Simulation summary

1. amorphous SiO2 with 4.1 OH per 100 Å² of surface, HfCl4 adsorbed on a full inhibitor layer of butyltrihydroxysilane (bound by Si(nBu)(OH)3 + H* → SiC4H11O2* + H2O; 2.8 per nm²), less one molecule per cell,, 1.45 nm² surface unit cell: r²SCAN+rVV10 (remark: one patch of a glass that a learned potential made; the slab has a lower form) shortest distance from the molecule's Cl to an inhibitor's H 2.14 Å, shortest distance from the molecule's Hf to the surface's O 2.30 Å, shortest distance from the molecule's Hf to an inhibitor's O 2.27 Å, height of the precursor's Hf above the undisturbed layer's top heavy atom -2.4 Å, net Bader charge of the adsorbed molecule -0.05 e
2. pristine Cu(111), C atom (bonded to 3 H and C) of intact adsorbed acetic acid, surface concentration Γ = 1.14 nm⁻²: r²SCAN+rVV10 bond length C-H 1.09 Å, bond length C-C 1.49 Å, height above the adsorbate-free surface's top heavy atom 4.5 Å
3. ScAl7N8 in Cm, monoclinic, Si_i, ordered alloy: DD-RSH-CAM (remark: this charge state isn't settled) distance from the Si atom to its nearest neighbour, N (charge +2) 1.71 Å, distance from the Si atom to its nearest neighbour, N (charge -1) 1.72 Å, distance from the Si atom to its nearest neighbour, N (charge -2) 1.81 Å
4. alpha-aluminum oxide in R-3c, rhombohedral, Cr_Al, lowest-energy configuration for each charge state: r²SCAN (remark: the supercell may bias an open shell's anisotropy; not checked against measurements) lowest principal value of the elastic dipole (positive if it expands the crystal) (charge 0) 4.7 eV, middle principal value of the elastic dipole (positive if it expands the crystal) (charge 0) 5.3 eV, highest principal value of the elastic dipole (positive if it expands the crystal) (charge 0) 5.3 eV
5. gaseous SiH2(NHtBu)2⁺, doublet, cation of: bis(tert-butylamino)silane (BTBAS): ωB97X-D3(BJ) N-Si-N angle 106 degrees
6. iPr-dad adsorbed on Ni/Si-terminated NiSi(111), iPr-dad: 1,4-diisopropyl-1,4-diazabutadiene: r²SCAN+rVV10//rev-vdW-DF2 (remark: the same calculation in rev-vdW-DF2 missed its lab check on binding energies; the surface itself rearranges) harmonic free energy of adsorption at 10 Pa (200 °C) -2.36 eV, harmonic free energy of adsorption at 10 Pa (300 °C) -2.02 eV, harmonic free energy of adsorption at 10 Pa (400 °C) -1.69 eV
7. the reaction SiH3* → SiH2* + H* on Co/Si-terminated CoSi(100): RPBE//rev-vdW-DF2 (remark: not checked against measurements) reaction energy (each species adsorbed separately) 0.06 eV
8. bare Mo(110) surface, Mo(CO)6 adsorbed on a full inhibitor layer of trimethoxy(propyl)silane (bound by Si(nPr)(OMe)3 → SiC5H13O2* + CH2O* + ½ H2; 2.0 per nm²), less one molecule per cell,, 1.54 nm² surface unit cell: r²SCAN+rVV10 (remark: not checked against measurements; the adsorbed molecule has taken so much charge that it has all but reacted; the inhibitors move aside, over an unknown barrier) molecular adsorption energy (negative if bound) -5.55 eV